DFT results

ωB97M-V//ωB97X-D3(BJ) predicts that the ionizing electron–Ni(CO)$_2$(NH$_3$) collision in the gas phase that yields the Ni(CO)$_2$ cation, a neutral NH$_3$ fragment and 2 free electrons (remark: not checked against measurements; unsure, as CCSD(T) disagrees; the double hybrid and the other functionals disagree) has a thermochemical threshold E$_{th}$(0 K) of 8.10 eV.
r²SCAN + defect scattering theory predicts that Pt$_2$Al$_3$ [P$\bar{3}$m1] (remark: not checked against measurements; this defect holds the excess only above a site fraction of about 4e-10 at 400 °C) has a ρ$_0$ per at.% excess Al (dilute limit, Al_Pt antisites) of 9.25 micro-ohm cm.
DD-PBE0 gives O interstitial in amorphous In-Ga-O (In:Ga = 3:1) (site-averaged) (remark: a learned potential made the glass; not checked against measurements, and a related check on crystals missed) a (-2/0) CTL below the CBM of 0.93 eV and a (-2/0) CTL above the VBM of 2.08 eV.
ωB97M-V//r²SCAN+rVV10 predicts that the reaction F* + SiMe3(NMe2) → NMe2* + SiMe3F (SiMe3(NMe2) = (dimethylamino)trimethylsilane) on SiO$_2$ (amorphous, 4.1 surface F per nm²) (supercell area of 1.45 nm²) (remark: not checked against measurements; one patch of a glass that a learned potential made; the slab has a lower form) has a reaction energy to the adsorbed products, relative to the separated reactants of -1.08 eV, an overall energy change of reaction from isolated reactants to isolated products of -0.59 eV and an energy required to desorb the gaseous product of 0.49 eV.
transition-state theory on optB88-vdW//r²SCAN+rVV10 gives the reaction [C5H6O2]H* + AlMe2(OiPr) → [C5H6O2]AlMe(OiPr)* + CH4 (AlMe2(OiPr) = isopropoxodimethylaluminium) at a full inhibitor layer of acetylacetone (enol) (bound by Hacac → C5H7O2* + ½ H2; 2.5 per nm²) on bare (0001) face of ruthenium (lateral cell area 1.57 nm², under 10 Pa of gas) (remark: not checked against measurements; with estimated vibrations) a log10 of the net rate per site in s⁻¹ at 150 °C, ignoring competing reactions of -2.4, a log10 of the net rate per site in s⁻¹ at 250 °C, ignoring competing reactions of -0.4 and a log10 of the net rate per site in s⁻¹ at 350 °C, ignoring competing reactions of -0.7.
TASK on r²SCAN geometries predicts that SiGe (F-43m) with B on 6.25% of the Ge sites (1.5×10²¹ cm⁻³) (ordered alloy, periodic array of neutral dopants, at the undoped r2SCAN lattice, no spin-orbit coupling) (remark: not checked against measurements) has an ε$_v$ − ε$_F$ of 0.488 eV and an E$_C$ − E$_F$ of 1.540 eV.
r²SCAN+rVV10 predicts that the reaction O-H* + Hf(MeCp)2Me2 → O-Hf(MeCp)Me2* + MeCpH (Hf(MeCp)2Me2 = dimethylbis(methylcyclopentadienyl)hafnium) on amorphous Ta2O5 with 4.7 OH per nm² (1.27 nm² cell) (remark: not checked against measurements; one patch of a glass that a learned potential made; the slab has a lower form) has a reaction energy to the adsorbed products, relative to the separated reactants of -1.43 eV, an overall energy change of reaction from isolated reactants to isolated products of -0.73 eV and an energy required to desorb the gaseous product of 0.70 eV.
optB88-vdW//r²SCAN+rVV10 predicts that the reaction Ru(tmm)(CO)3 → Ru(tmm)(CO)2* + CO (Ru(tmm)(CO)3 = tricarbonyl(trimethylenemethane)ruthenium) at a full inhibitor layer of butylamine (bound by BuNH2 → C4H11N*; 1.7 per nm²), less one molecule per cell, on non-crystalline Si$_3$N$_4$ with 4.3 surface NH$_2$ and 4.3 surface NH per square nanometer (supercell area of 1.16 nm²) (remark: not checked against measurements; its edge-sharing tetrahedra may be unusually reactive; one patch of a glass that a learned potential made; other bonds change too; the slab has a lower form) has a reaction energy to the adsorbed products, relative to the separated reactants of -0.10 eV and an overall energy change of reaction from isolated reactants to isolated products of 0.22 eV.
HSE06 gives a N dopant on an O site (NO) in IGZO [P2/m] (ordered-cation cell, O site, neighbours 3 In + 1 Zn, d$_{avg}$ = 2.12 Å, M = 1 μB (q = +4), M = 2 μB (q = +3), metastable at q = +3) (remark: it has rearranged away from the named sites; one charge is never the lowest (negative U); an unsure charge correction; from an extrapolated curve; such values missed their lab check) a Franck–Condon shift d$_{FC}$ in charge state +3, from the geometry of charge state +4 of 0.79 eV and a Huang–Rhys factor for lattice relaxation after the charge-state change +4 → +3, evaluated in charge state +3 of 35.
PBE0-D3(BJ)//ωB97X-D3(BJ) predicts that gaseous GeMe2F (name: fluorodimethylgermanium) (remark: not checked against measurements) has an IE_v of 8.16 eV, an ionization energy (adiabatic) of 7.02 eV, an electron affinity (vertical) of 0.94 eV, an adiabatic EA of 1.63 eV and a vertical detachment energy of the anion of 2.15 eV.
r²SCAN gives Si substituting for W at the coincidence interface of tetragonal WSi2(110) with N-terminated TiN(111) (one antisite atom per 0.71 nm², matched at 4:9 surface cells, rotated by 0.2°, TiN strained by 1.2% and 0.4%) (remark: not checked against measurements; an idealized interface, with no sites tried inside the TiN) a free-surface segregation energy of an antisite atom from a substitutional site in bulk WSi$_2$ to the WSi$_2$ fracture surface (negative if bound) of -7.63 eV.
HSE06 on r²SCAN geometries gives an O atom (neighbours Ga at 1.85 Å (which has 3 O), In at 2.16 Å (4 O), In at 2.22 Å (5 O); 3.43 Å from the defect) at an O vacancy (charge +1; the missing O was bonded to 2 Ga and 1 Zn; nearest metals Zn at 1.8 Å, Ga at 1.8 Å, Ga at 2.9 Å, Ga at 3.2 Å and Ga at 3.2 Å) in amorphous In-Ga-Zn oxide (In:Ga:Zn = 1:2:1) (remark: not checked against measurements; a learned potential made the glass; this form is never the stable one in HSE06) a ¹⁷O isotropic hfcc of -32.6 MHz, a ¹⁷O hyperfine tensor eigenvalue closest to zero of -21.3 MHz, a principal ¹⁷O HFCC (middle in magnitude) of -21.7 MHz and a principal ¹⁷O hyperfine coupling constant of largest magnitude of -54.9 MHz.
a collision-limit estimate on ωB97M-V//PBE0-D3(BJ) gives the gas-phase reaction Hf(NMe2)3(NEtMe) → Hf(NMe2)3 + NEtMe (remark: not checked against measurements) an upper limit of log10 k∞ (k∞ in s⁻¹) at 200 °C of -23.8, an upper limit of log10 k∞ (k∞ in s⁻¹) at 300 °C of -16.2 and an upper limit of log10 k∞ (k∞ in s⁻¹) at 400 °C of -10.8.
r²SCAN+rVV10 predicts that a pseudomorphic Fe film on Pd(110) (remark: this method missed its lab check on wetting; the slab's magnetism may be an artefact) has a film growth energy per atom for monolayer 2, referenced to the relaxed bulk metal of 0.54 eV, a film growth energy per atom for monolayer 3, referenced to the relaxed bulk metal of -0.10 eV and an energy per atom to bury the first monolayer beneath the top substrate layer of -0.21 eV.
r²SCAN on r²SCAN+rVV10 geometries predicts that a surface Cu atom (bonded to 9 Cu, and to Br and Ge of the adsorbate; level with the adsorbate-free surface's top heavy atom; one of 2 alike) beside reacted GeBr4 (split into Br2Ge (on Cu) and 2 × Br (on Cu)) on adsorbate-free Cu (111) facet (θ = 1.14 nm⁻²) (remark: other products may be lower) has a ground-state q$_{Bader}$(Cu) of 0.07 e, a Bader charge of Cu with the core hole (hole charge included) of 0.58 e and a range of initial-state Cu 2p3/2 core-level shifts among like atoms (max − min) of 0.08 eV.
r²SCAN on r²SCAN+rVV10 geometries predicts that one H2O molecule in phosphorus-doped oxide (PSG) with 1 P per 8 Si (Si$_{32}$P$_4$O$_{74}$ cell) (most stable site in a single supercell, center 1.96 Å from the nearest unperturbed host atom, shortest guest–host distance d(H–O) = 1.63 Å) (remark: not checked against measurements; the glass is a bond-switching model) has an incorporation energy E$_{inc}$ (free-gas reference, negative means bound) of -0.43 eV.
r²SCAN+rVV10 predicts that the reaction H(g) + CH3* → CH2* + H2(g) (abstraction by a radical) at a surface C atom on (111) surface of diamond covered with hydrogen except at the reaction site (neighbouring C atom carrying H, lateral cell area 0.88 nm²) has a Bader charge of reacting C (TS) of -0.08 e.
r²SCAN+rVV10 gives the reaction Sn (second layer) + Si (top layer) → Sn (top layer) + Si (second layer) (direct exchange between the top two layers; the two bonded atoms swap places directly, with no adatom or vacancy to help) on biaxially strained (+1.5%) clean Si(001)-(2×1) (surface supercell of 2.44 nm²) (remark: a bare dimer is flat rather than buckled in some state; on this stretched face a flat dimer may be lower) a zero-point energy difference between transition state and initial state of -0.03 eV and a zero-point energy correction to the reaction energy of 0.00 eV.
r²SCAN+rVV10 predicts that one Zn atom on unsupported monolayer h-BN with a four-atom pore (one B and its three neighbours missing) (remark: this method missed its lab check) has a binding strength at the deepest site, measured from the isolated atom (positive if bound) of 0.21 eV, a transition-state energy for penetration relative to the free atom of 1.63 eV, a most favourable site energy per Zn atom relative to bulk Zn of 1.47 eV, a relative energy of the pass-through transition state (zero: Zn atom in its bulk) of 3.32 eV, a lowest-energy-site energy with respect to an adatom on the pristine monolayer of -0.07 eV and a transition-state energy for passing through the sheet, relative to an adatom on the pristine sheet of 1.77 eV.
B2GP-PLYP-D3(BJ)//ωB97X-D3(BJ) gives dissociative ionization of gaseous (SiCl$_3$)$_2$O into SiCl$_3$OSiCl$_2$ + Cl⁺ + 2 e⁻ by electron impact (parent molecule: hexachlorodisiloxane) (remark: not checked against measurements) a thermochemical threshold E$_{th}$(0 K) of 17.62 eV.
r²SCAN gives a-InGaZnO (In:Ga:Zn = 2:3:1) with one O atom replaced by N (O site with Ga–O = 1.87 Å and In–O = 2.12, 2.14 Å before defect formation, E$_F$ = E$_{CBM}$, chemical potentials from ½N$_2$ and ½O$_2$) (remark: a learned potential made the glass; not checked against measurements, and a related check on crystals missed; one site in one model) a formation energy at charge +1 of 5.04 eV and a formation energy at charge -1 of 4.07 eV.
r²SCAN predicts that an O atom (bonded to 1 In and 2 Ga; 3.08 Å from the defect) at an O vacancy (charge 0; the missing O was bonded to 4 Ga; nearest metals Ga at 1.3 Å, Ga at 1.6 Å, Ga at 2.3 Å, Ga at 2.3 Å and Ga at 3.4 Å) in amorphous oxide of In and Ga in the atomic ratio 1:5 (remark: such values missed their lab check; a learned potential made the glass) has an electric quadrupole coupling constant C_Q of the O-17 nucleus of 2.61 MHz and an electric-field-gradient (EFG) asymmetry η of 0.53.
r²SCAN+rVV10//rev-vdW-DF2 predicts that HCOOH* dissociation to CHOH* + O* at the (321) surface of molybdenum (remark: the same calculation in rev-vdW-DF2 missed its lab check) has an E$_a$ from the adsorbed reactant of 0.44 eV and a TS energy vs. gas-phase reactant of -1.60 eV.
HSE06 predicts that Cl_O in amorphous In-Zn oxide (In:Zn = 5:1) (site-averaged) (remark: a learned potential made the glass; not checked against measurements; the sites that gave a value needn't be typical) has a reaction energy for filling the oxygen vacancy with ½Cl$_2$ (charge state +2 → +1, Fermi level at the CBM, negative if favorable) of -1.39 eV and a reaction energy for filling the oxygen vacancy with ½Cl$_2$ (charge state 0 → +1, Fermi level at the CBM, negative if favorable) of -2.70 eV.